{"formula": "hexagonal Au2In3", "sg": "P6_3/mmc, #194", "xc": "DFT (r2SCAN)", "volume [Å³ per atom]": 23.2}
{"formula": "cubic Fr2O3Pb2", "sg": "I2_13, #199", "xc": "r2SCAN+SOC", "valence spin splitting [meV]": 0.00, "conduction spin splitting [meV]": 2, "conduction spin splitting coefficient α [eV Å]": 0.14}